tetragonal TaCo₄Ti₅ in P4/mmm
functional: PBEsol
N(E) within ~0.2 eV of EF: 1.093 states/eV per atom

orthorhombic Ni₂Co₃Ru₅ in Amm2, ordering with Amm2 symmetry, 30% of pairs unlike
functional: PBEsol
remark: doubtful: the average over energy may be far from the value at the Fermi level itself, and can even change the other way
N(E) within ~0.2 eV of EF: 1.294 states/eV per atom